{"compound": "monoclinic CoPt3Ni2", "space_group": "C2/m", "system": "(001) in-plane biaxial strain of -1.5%", "method": "PBEsol", "volume [Å³/atom]": 12.8}